dangling bond on Si back-bonded to one Ge, one O and one Si near the interface between SiO2 and Si0.5Ge0.5(001) strained to the Si lattice, 0.7 Å into the Si0.5Ge0.5 from interface 2, total charge 0, reaction: Si• + HF → Si-F + H / HISS (remark: one path at one site in one model; the released atom ends up bonded, not free; an end point may not be fully relaxed; the path dips below its end; not checked against measurements) / final-state energy relative to the isolated neutral dangling bond and gas-phase HF -0.42 eV